Simulation summary

Crystal & Space group & System & Method & Formation enthalpy [eV atom⁻¹] & measured \\
\hline
Ba$_{2}$XeO$_{6}$ & Fm-3m & - & DFT (r2SCAN) & -1.20 & - \\
Mg8ZnSe9 & P3m1 & - & r2SCAN+rVV10 & -1.36 & - \\
gallium oxide Ga$_{12}$O$_{17}$ & C2/m & - & DFT (r2SCAN) & -2.00 & - \\
NiPtGeSi & P21/m & - & DFT (r2SCAN) & -0.49 & - \\
B17PN18 & P-6m2 & - & HSE06+D3 & -1.25 & - \\
WTeSe & P-6m2 & - & r2SCAN+rVV10 & -0.32 & - \\
potassium nickel oxide K$_{2}$Ni$_{7}$O$_{14}$ & R-3 & - & r2SCAN+U+rVV10 & -0.97 & - \\
titanium vanadium molybdenum nitride Ti$_{10}$V$_{2}$Mo$_{4}$N$_{15}$ & I4/mmm & - & DFT (r2SCAN) & -1.49 & - \\
magnesium beryllium oxide Mg$_{15}$BeO$_{16}$ & R3m & - & r2SCAN0 & -2.95 & - \\
cesium nickel vanadium oxide CsNiV$_{3}$O$_{9}$ & P-6c2 & - & DFT (PBEsol) & -2.16 & - \\
V$_{2}$O$_{11}$S$_{2}$ & C2 & spin polarisation off & r2SCAN+rVV10 & -1.85 & - \\
LiSr$_{15}$O$_{32}$ & Cm & - & r2SCAN0 & -1.97 & - \\
titanium molybdenum boride TiMo$_{2}$B$_{2}$ & P4/mbm & - & DFT (r2SCAN) & -0.69 & - \\
gallium titanium ruthenium oxide Ga$_{8}$Ti$_{7}$RuO$_{28}$ & P1 & - & hybrid DFT (HSE06) & -2.38 & - \\
InBi & F-43m & - & r2SCAN+rVV10 & -0.04 & - \\
intermetallic MgRh$_{2}$Ga & Fm-3m & - & DFT (r2SCAN) & -0.73 & - \\
TaSeS & C2 & - & r2SCAN+rVV10 & -1.06 & - \\
sodium lithium titanium chloride Na$_{2}$Li$_{4}$Ti$_{3}$Cl$_{18}$ & R-3 & - & r2SCAN+rVV10 & -1.99 & - \\
GdSeI & Pmmn & - & r2SCAN+rVV10 & -1.91 & - \\
Zn$_{2}$Rh$_{4}$Ni$_{4}$CsAs$_{4}$ & P4/mmm & - & r2SCAN+rVV10 & -0.39 & - \\
scandium vanadium oxide Sc$_{2}$V$_{3}$O$_{8}$ & P-1 & - & r2SCAN+U & -3.06 & - \\
IrZnSr2O6 & I4/m & - & r2SCAN+rVV10 & -2.07 & - \\
TeO$_{2}$ & Pbcn & - & r2SCAN+rVV10 & -1.11 & TeO2 (P41212): formation enthalpy = -77.69 kcal/mol (298 K) \\
mercury cadmium indium selenide HgCd$_{3}$In$_{8}$Se$_{16}$ & P-4 & - & r2SCAN+rVV10 & -0.68 & - \\